Hg3Zn2SeTe4 [R3m], (11-20) surface, 6.6 Å film; LDA; electron affinity: 4.04 eV
Bi4Sb4SeS3Te8, sheet; PBEsol; energy of formation: -0.17 eV per atom
hexagonal IrCo3 [P-6m2]; PBE; volume: 12.1 Å³ per atom
hcp terbium (0001) [P63/mmc], 5.8 Å film; PBE (remark: not the ground state); density of states within about 0.2 eV of the Fermi level: 5.596 states/eV per atom; spin polarisation near the Fermi level: -66.92 %; largest spin moment on one atom: 5.813 μB